{"compound": "NaCl-type scandium arsenide(100) slab", "method": "r2SCAN", "surface energy γ [J/m^2]": 0.74}
{"compound": "Na₂FeN₂(211) slab", "space_group": "Ibam", "method": "PBEsol", "surface energy γ [J/m^2]": 0.52}
{"compound": "Al₂IrO₆(101̄3) slab", "space_group": "P3̄1c", "method": "r2SCAN", "surface energy γ [J/m^2]": 1.19}
{"compound": "Ca5P3", "space_group": "Cmcm", "system": "(100) surface", "method": "r2SCAN+rVV10", "surface energy γ [J/m^2]": 0.54}
{"compound": "BaLaNbVO₆(101̄4) slab", "space_group": "R3̄", "method": "r2SCAN", "surface energy γ [J/m^2]": 1.27}
{"compound": "B2O3", "space_group": "Cc", "system": "(023) surface", "method": "r2SCAN", "surface energy γ [J/m^2]": 0.81, "expt.": "B2O3 (phase not stated): mean surface energy 0.096 J/m² (solid)"}
{"compound": "Ca₂La₇Ni₃N₉(001) slab", "space_group": "C2/m", "method": "r2SCAN", "surface energy γ [J/m^2]": 0.92}
{"compound": "CuRh2Se4", "space_group": "Fd-3m", "system": "(111) surface", "method": "r2SCAN", "surface energy γ [J/m^2]": 0.81}
{"compound": "HgAs2", "space_group": "P41212", "system": "(001) surface", "method": "r2SCAN", "surface energy γ [J/m^2]": 0.25}
{"compound": "calcium scandate(100) slab", "space_group": "Fd3̄m", "method": "r2SCAN", "remark": "may be polar", "surface energy γ [J/m^2]": 1.77}
{"compound": "BiGaO₃(022̄1) slab", "space_group": "P3₁", "method": "r2SCAN", "surface energy γ [J/m^2]": 1.08}
{"compound": "Cr₂Mn₃H₅(011̄1) slab", "space_group": "P3̄m1", "method": "r2SCAN", "surface energy γ [J/m^2]": 1.26}
{"compound": "K₅Ti₆Te₁₂(001) slab", "space_group": "Cm", "method": "r2SCAN+rVV10", "surface energy γ [J/m^2]": 0.35}
{"compound": "SrCoGe(110) slab", "space_group": "I4₁md", "method": "r2SCAN", "surface energy γ [J/m^2]": 0.82}
{"compound": "Ba₂BiNbO₆(111) slab", "space_group": "Fm3̄m", "method": "r2SCAN", "remark": "may be polar", "surface energy γ [J/m^2]": 1.29}
{"compound": "Cs4AgSb2Cl12", "space_group": "P4/mmm", "system": "(101) surface", "method": "r2SCAN", "surface energy γ [J/m^2]": 0.14}
{"compound": "Ni2GaAs", "space_group": "Pmn21", "system": "(011) surface, no spin", "method": "r2SCAN", "surface energy γ [J/m^2]": 1.36}
{"compound": "LiBaSr₂Sc₂GaAs₂O₅(010) slab", "space_group": "Cmme", "method": "r2SCAN", "remark": "may be polar", "surface energy γ [J/m^2]": 1.12}
{"compound": "ScNi₂Pd₄(151) slab", "space_group": "Cmmm", "method": "r2SCAN", "surface energy γ [J/m^2]": 1.74}
{"compound": "BeB2O4", "space_group": "Pc", "system": "(11-1) surface", "method": "r2SCAN", "surface energy γ [J/m^2]": 1.31}
{"compound": "L10-ordered MnGa(201) slab", "method": "r2SCAN", "surface energy γ [J/m^2]": 1.39}
{"compound": "HfFeNi₄(100) slab", "space_group": "F4̄3m", "method": "r2SCAN", "surface energy γ [J/m^2]": 2.39}
{"compound": "YFe3Co2", "space_group": "P6/mmm", "system": "(10-10) surface", "method": "r2SCAN", "surface energy γ [J/m^2]": 1.94}
{"compound": "marcasite iron ditelluride(210) slab", "system": "without spin polarization", "method": "r2SCAN", "surface energy γ [J/m^2]": 1.04}
{"compound": "Ge3Te2Se", "space_group": "P-3m1", "system": "(10-13) surface", "method": "r2SCAN+rVV10", "remark": "perhaps lowered by a distortion", "surface energy γ [J/m^2]": 0.35}
{"compound": "Ho₃Ru₃InGa₈(100) slab", "space_group": "Pm3̄m", "method": "r2SCAN", "surface energy γ [J/m^2]": 1.53}
{"compound": "MgFe2Ir4Al", "space_group": "I41/amd", "system": "(103) surface", "method": "r2SCAN", "surface energy γ [J/m^2]": 2.62}
{"compound": "TiMnRuGa(100) slab", "space_group": "F4̄3m", "method": "r2SCAN+rVV10", "surface energy γ [J/m^2]": 2.29}
{"compound": "Bi₂Sb₂TeSe₅(001) slab", "space_group": "Pm", "method": "r2SCAN+rVV10", "surface energy γ [J/m^2]": 0.16}
{"compound": "AlSi₃C₃N(011̄5) slab", "space_group": "R3m", "method": "r2SCAN", "remark": "may be polar", "surface energy γ [J/m^2]": 3.44}
{"compound": "tungsten trioxide(112̄0) slab", "space_group": "P6₃", "method": "r2SCAN+rVV10", "surface energy γ [J/m^2]": 0.64}
{"compound": "Co₂Ga₃(112̄0) slab", "space_group": "P3̄m1", "method": "r2SCAN", "surface energy γ [J/m^2]": 1.40}